Q: What does r2SCAN give for Ta substituting for Hf (site 3 of 3) in Hf5Ti2C7 (P-1) (1 in 10)?
A: The DOS within ~0.4 eV of E_F is 0.144 states/eV per atom.